First-principles data

- orthorhombic SrAu2 in Imma, no. 74: DFT-HSE06 calculated bandgap energy 0.0 eV
- monoclinic Sr6Si2O in P21/c, no. 14: DFT-r2SCAN ΔH_f -0.9 eV/atom
- trigonal NaZr3Te6 in P-3m1, no. 164: r²SCAN+rVV10 density of states at the Fermi energy including spin-orbit interaction 0.36 per eV per atom
- tetragonal ZnFeGeO4 in P4122, no. 91: r²SCAN+U n-type DOS effective mass 0.34 m_0, N_c at 300 K 4.9e+18 cm^-3, E(next same-spin CB) − E(lowest CB) 1.63 eV, hole mass 37 m_0, m_h* (DOS) 24 m_0, valence band effective density of states N_v at 300 K 2.9e+21 cm^-3
- monoclinic Ti2Nb3Al4 in C2/m, no. 12: DFT-r2SCAN reflectivity (450 nm) 52 %, reflectivity (550 nm) 53 %, reflectivity (633 nm) 56 %, reflectivity (650 nm) 56 %
- orthorhombic Ag2GaAl in Pmm2, no. 25: DFT-r2SCAN absorptive part of the interband relative permittivity at 0.5 eV 70, absorptive part of the interband relative permittivity at 0.75 eV 54, absorptive part of the interband relative permittivity at 1 eV 57, absorptive part of the interband relative permittivity at 1.25 eV 58, absorptive part of the interband relative permittivity at 1.5 eV 44, absorptive part of the interband relative permittivity at 2 eV 23
- monoclinic C2H8NCl in P21/m, no. 11: r²SCAN+rVV10 b-axis electron effective mass 0.60 m_0, electron effective mass along a direction 28° from [100] 0.86 m_0, [101]-direction electron mass 1.6 m_0
- Sr2GaIrO6 in P21/c: DFT-r2SCAN mean atoms-in-molecules (AIM) basin volume for Sr 15.3 Å^3, mean atoms-in-molecules (AIM) basin volume for Ga 6.7 Å^3, mean atoms-in-molecules (AIM) basin volume for Ir 10.9 Å^3, mean atoms-in-molecules (AIM) basin volume for O 11.9 Å^3
- hexagonal Sc3NiRu2Ga3 in P-62m, no. 189: DFT-r2SCAN number of electrons in occupied 4s states per Ga atom 1.2, band center ε_4s − E_F of occupied Ga states -6.64 eV, number of electrons in occupied 4p states per Ga atom 2.3, band center ε_4p − E_F of occupied Ga states -2.92 eV
- CoIr in R-3m: DFT-r2SCAN real part of the dielectric constant at a wavelength of 633 nm -20, imaginary part of the dielectric function at 633 nm 33
- K4Au2SbP in Amm2: r²SCAN+rVV10 shifted to the HSE06 gap n (E ∥ a, λ = 589 nm) 3.57, refractive index along the b axis at 589 nm 2.62, c-axis refractive index at 589 nm 3.63
- hexagonal RbGa3(SeO3)2F6 in P63mc, no. 186: DFT-r2SCAN distance between the nearest selenium and oxygen atoms 1.70 Å, distance between the nearest gallium and oxygen atoms 1.88 Å, distance between the nearest gallium and fluorine atoms 1.93 Å, distance between the nearest rubidium and oxygen atoms 3.11 Å